compound; space group; system; theory; result
BaZnSbH; P3m1; -; DFT (PBE); "calculated density 5.68 g/cm3; ΔE vs. competing phases -105 meV atom⁻¹; atomisation energy per atom 2.66 eV per atom"
cubic BaTiS₃; Pm3̄m; -; r²SCAN+rVV10; "calculated density 4.22 g/cm3; ΔE vs. competing phases 51 meV atom⁻¹; atomisation energy per atom 5.20 eV per atom"
hexagonal Ta₇N₉; P6̄; -; DFT (PBE); "calculated density 13.69 g/cm3; ΔE vs. competing phases 9 meV atom⁻¹; atomisation energy per atom 7.62 eV per atom; electronic DOS g(EF) 0.17 per eV per atom"
monoclinic NaRuO₂; C2/m; -; DFT (r2SCAN); "calculated density 6.02 g/cm3; ΔE vs. competing phases 55 meV atom⁻¹; atomisation energy per atom 4.57 eV per atom; electronic DOS g(EF) 0.11 per eV per atom"
Li2Co(PO4)F; Pnma; -; r²SCAN+U+rVV10; "calculated density 3.48 g/cm3; ΔE vs. competing phases 2 meV atom⁻¹"
tetragonal Fe₃Ir₃Ga₂; P4/mmm; -; DFT (r2SCAN); "calculated density 13.85 g/cm3; ΔE vs. competing phases 12 meV atom⁻¹; atomisation energy per atom 5.44 eV per atom; electronic DOS g(EF) 0.27 per eV per atom"
monoclinic Sr(OH)₂·H₂O; Pc; -; r²SCAN+rVV10; "calculated density 3.10 g/cm3; ΔE vs. competing phases 29 meV atom⁻¹; atomisation energy per atom 4.13 eV per atom"
orthorhombic Lu₃FeO₆; Amm2; -; DFT (r2SCAN); "calculated density 9.18 g/cm3; ΔE vs. competing phases 26 meV atom⁻¹; atomisation energy per atom 6.76 eV per atom"
triclinic GdWO₄Br; P1̄; -; r²SCAN+rVV10; "calculated density 6.44 g/cm3; ΔE vs. competing phases -4 meV atom⁻¹; atomisation energy per atom 6.38 eV per atom"
tetragonal RbNbO₃; P4mm; -; r²SCAN+rVV10; "calculated density 5.54 g/cm3; atomisation energy per atom 5.99 eV per atom"
cubic Cu₃Co₄O₁₂; Im3̄; no spin; DFT (PBE); "calculated density 5.81 g/cm3; atomisation energy per atom 4.26 eV per atom; electronic DOS g(EF) 1.16 per eV per atom"
rhombohedral BeAl₃ZrN₅; R3m; -; DFT (r2SCAN); "calculated density 3.98 g/cm3; ΔE vs. competing phases 72 meV atom⁻¹; atomisation energy per atom 5.95 eV per atom"
monoclinic KNaCoO₃; C2/c; -; r²SCAN+U; calculated density 3.52 g/cm3
Cs3TeI; Pnma; -; DFT (PBE); "calculated density 3.62 g/cm3; ΔE vs. competing phases 35 meV atom⁻¹; atomisation energy per atom 2.39 eV per atom"
orthorhombic BaGd₂NiO₅; Immm; -; r²SCAN+U; calculated density 7.73 g/cm3
CoRhPt2Sn4; P2/m; -; DFT (r2SCAN); "calculated density 11.15 g/cm3; ΔE vs. competing phases 74 meV atom⁻¹; atomisation energy per atom 4.70 eV per atom; electronic DOS g(EF) 0.43 per eV per atom"
rhombohedral Li₂MoTcO₆; R3; -; r²SCAN+U; "calculated density 5.03 g/cm3; ΔE vs. competing phases 73 meV atom⁻¹"
hexagonal Sc₂Mn₃Ru; P6₃/mmc; -; DFT (r2SCAN); "calculated density 6.05 g/cm3; atomisation energy per atom 4.28 eV per atom; electronic DOS g(EF) 0.61 per eV per atom"
Na2Ti2TeO8; P43212; -; r²SCAN+rVV10; "calculated density 3.80 g/cm3; ΔE vs. competing phases 50 meV atom⁻¹; atomisation energy per atom 5.28 eV per atom"
orthorhombic NbRe₂B; Cmcm; -; DFT (r2SCAN); "calculated density 15.08 g/cm3; atomisation energy per atom 7.36 eV per atom; electronic DOS g(EF) 0.25 per eV per atom"
tetragonal MgGa; I4₁/a; -; DFT (PBE); "calculated density 3.96 g/cm3; ΔE vs. competing phases -22 meV atom⁻¹; atomisation energy per atom 2.21 eV per atom; electronic DOS g(EF) 0.36 per eV per atom"
trigonal KCrTe₂; P3̄m1; -; r²SCAN+rVV10; "calculated density 4.93 g/cm3; ΔE vs. competing phases -47 meV atom⁻¹; atomisation energy per atom 3.23 eV per atom"
Bi3O4I; P4/mmm; -; r²SCAN+rVV10; "calculated density 8.97 g/cm3; ΔE vs. competing phases 8 meV atom⁻¹; atomisation energy per atom 3.84 eV per atom"
tetragonal LiSmOs; P4/nmm; no spin; DFT (r2SCAN); "calculated density 8.98 g/cm3; electronic DOS g(EF) 0.663 per eV per atom"